crystal & space group & case & functional & remark & result & experimental value \\
\hline
La2WN4 & Fddd & - & PBEsol & - & E$_{form}$ -1.3 eV atom⁻¹ & - \\
Hf$_4$ZnGa & #97 & - & PET-MAD-S 1.6 (machine-learned potential) & - & G$_H$ 58.07 GPa; modulus of elasticity (Hill average) 147.1 GPa; elastic constant C$_{11}$ 172.7 GPa; elastic constant C$_{12}$ 82.08 GPa; elastic constant C$_{13}$ 63.78 GPa; elastic constant C$_{33}$ 180.4 GPa & - \\
La$_3$NiAg$_2$ & #123 & - & HSE06 & - & E$_{form}$ -0.2 eV atom⁻¹ & - \\
Co$_4$Ga$_3$Ge & #123 & -0.5% strain applied along the [110] axis & HSE12s & - & total magnetic moment per atom 1.0 μB per atom & - \\
Cd3Sn3Se2Te4 & C2/m & on the lattice of Pb3Sn3Se2Te4 & PET-MAD-S 1.6 (machine-learned potential) & - & lowest zone-centre optic mode frequency (negative when imaginary) -84.15 cm⁻¹ & - \\
Cu$_3$Ni & #139 & - & r²SCAN & - & ρ$_{ab}$ (phonon-limited, 300 K) 2.509 μΩ cm; c-axis ρ$_e$-ph at room temperature 2.050 μΩ cm; dimensionless electron–phonon coupling λ$_{el}$-ph 0.083; electron mean free path (EMFP) at room temperature 36.67 nm & Cu0.75Ni0.25 (alloy, Fm-3m): resistivity = 30.6 μΩ cm (polycrystal, 293 K, annealed, nominal composition) \\
ZrV$_3$C$_4$ & #25 & fixed TiV$_3$C$_4$ cell & GFN1-xTB (tight binding) & without LO-TO splitting & highest optical phonon frequency at Γ 803 cm⁻¹ & - \\
NiAl2 & Immm & - & r²SCAN & - & DOS within ~0.4 eV of E$_F$ 0.319 states/eV per atom; maximum zone-centre phonon frequency ω$_{max}$ of the modelled cell 421.2 cm⁻¹ & - \\
BaIn$_2$S$_2$Se$_2$ & #66 & - & PBEsol & without LO-TO splitting & highest optical phonon frequency at Γ 328 cm⁻¹ & - \\
Co2MnNiB2 & Fmm2 & +2.25% shear strain between [001] and [100] & r²SCAN & - & lowest zone-centre optic mode frequency (negative when imaginary) 143.7 cm⁻¹ & - \\
Au$_3$AgZn$_4$ & #166 & external pressure of 10 GPa & MACE-MPA-0 (machine-learned potential) & without LO-TO splitting & highest optical phonon frequency at Γ 177 cm⁻¹ & - \\
K$_3$Bi$_3$Te$_2$SSe$_3$ & #8 & - & PBEsol & - & effective mass of electrons 0.17 mₑ & - \\
Mg$_2$Be$_4$SeS$_5$ & #1 & - & r²SCAN & - & effective mass of electrons 0.40 mₑ & - \\
CdZn$_7$S$_8$ & #156 & - & WC & - & V/N 20 Å3/atom & - \\
TiTaPd2Si2 & Amm2 & - & PBEsol & - & lowest zone-centre optic mode frequency (negative when imaginary) 102.3 cm⁻¹ & - \\
BiVO$_4$ & #12 & - & PBEsol & - & lowest zone-centre optic mode frequency (negative when imaginary) -72.97 cm⁻¹; mean electronic dielectric constant ε$_∞$ 5.282; static refractive index n(0) averaged over directions 2.298 & BiVO4 (phase not stated): refractive index = 2.45 (single crystal, at 670 nm, mean refractive index) \\
Pb$_2$CdS$_2$Se & #164 & - & GLLB-SC & - & effective mass of electrons 0.28 mₑ & - \\
InGa$_3$P$_2$As$_2$ & #156 & - & HSE06 & - & calculated direct band gap 0.929 eV & - \\
Y$_2$MgAl & #123 & - & optB88-vdW & - & DOS within ~0.2 eV of E$_F$ 0.683 states/eV per atom; average electron speed at the Fermi level 2.909 10⁵ m/s & - \\
Ga$_4$NAs$_2$Sb & #82 & - & LAK & - & calculated VBM–CBM gap 0.3 eV & - \\
CsZnCuSe$_2$ & #67 & - & HSE06 & - & mass per unit volume 4.897 g/cm3; mean NN distance 2.611 Å; lattice parameter along the a axis 6.323 Å; b 14.31 Å; c lattice constant 6.290 Å; ⟨d⟩ from the Zn site to its 4 NNs 2.510 Å & - \\
Sr$_2$CdO$_3$ & #71 & - & MACE-MPA-0 (machine-learned potential) & - & E$_{form}$ -2.3 eV atom⁻¹ & - \\
ScInNb$_2$O$_8$ & #3 & - & PBEsol & doubtful & hole effective mass (harmonic mean over directions) 2.491 mₑ & - \\
CuInSO & #12 & - & r²SCAN & - & mass per unit volume 5.372 g/cm3; mean NN distance 2.004 Å; lattice parameter along the a axis 13.00 Å; b 3.587 Å; c lattice constant 6.085 Å; interaxial angle β in the conventional cell 99.51 degrees & - \\
HgSbO$_2$F & #11 & - & LDA & - & V/N 15 Å3/atom & - \\
CsClF$_6$ & #166 & - & PBEsol & - & static dielectric constant κ 8 & - \\
In3GaSb2As2 & P3m1 & - & HSE06 & - & calculated VBM–CBM gap 0.0 eV & - \\
K$_2$AuCuS$_2$ & #12 & - & PET-OMat-S+D3(BJ) (machine-learned potential) & - & V/N 28 Å3/atom & - \\
Na$_8$SeO$_3$ & #221 & - & PBEsol & - & G$_H$ 20.68 GPa; modulus of elasticity (Hill average) 52.55 GPa; maximum zone-centre phonon frequency ω$_{max}$ of the modelled cell 325.1 cm⁻¹; ν$_{VRH}$ 0.270; longitudinal sound speed in the polycrystalline material 5.087 km s⁻¹; transverse elastic wave velocity in the polycrystal 2.854 km s⁻¹ & - \\
Rb$_2$NaCe$_3$S$_6$ & #12 & - & PET-OMat-S (machine-learned potential) & - & G$_H$ 20.68 GPa; modulus of elasticity (Hill average) 51.88 GPa; maximum zone-centre phonon frequency ω$_{max}$ of the modelled cell 237.7 cm⁻¹; ΔH$_{mix}$ relative to RbCeS$_2$ (R$\bar{3}$m) and NaCeS$_2$ (R$\bar{3}$m) 24.92 meV/atom; ν$_{VRH}$ 0.255; longitudinal sound speed in the polycrystalline material 4.033 km s⁻¹ & - \\
Ta$_5$Fe & #123 & - & TM & - & DOS within ~0.2 eV of E$_F$ 0.847 states/eV per atom; degree of spin polarisation around E$_F$ 5.49 %; maximum spin magnetic moment on a single atom 1.104 μB & - \\
La6Ga2NO & Fm-3m & - & PET-OMAD-S (machine-learned potential) & - & G$_H$ 24.68 GPa; modulus of elasticity (Hill average) 65.75 GPa; elastic constant C$_{11}$ 124.9 GPa; elastic constant C$_{12}$ 35.27 GPa; elastic constant C$_{44}$ 16.19 GPa; ν$_{VRH}$ 0.332 & - \\